DFT results

| crystal | symmetry | case | functional | absorption edge at α = 10 μm⁻¹ [eV] | R(589 nm) [%] | refractive index at 589 nm | extinction coefficient at 589 nm | refractive index at 193 nm | extinction coefficient at 193 nm | measured |
|---|---|---|---|---|---|---|---|---|---|---|
| SiO2 | P-3m1 | - | mBEEF | 8.776 | 6.568 | 1.689 | 0.000 | 1.817 | 0.000 | SiO2 (quartz): refractive index 1.544 (white light) |
| PbIn2F4 | I4/mmm, no. 139 | - | r²SCAN+rVV10 | 2.252 | 30.10 | 3.429 | 0.082 | 1.446 | 0.698 | - |
| Cd8S6TeSe | Pm | - | DFT-r2SCAN | 3.057 | 20.16 | 2.592 | 0.291 | 2.172 | 1.477 | - |
| SrPbHf2O6 | Imm2 | +0.75% biaxial strain in the (100) plane | DFT-PBEsol | 3.877 | 17.98 | 2.473 | 0.000 | 2.175 | 1.911 | - |